According to rigid-ion Morse (force field), SnGeSi2O8 (Cmmm, no. 65) has a volume of 9.5 Å³/atom.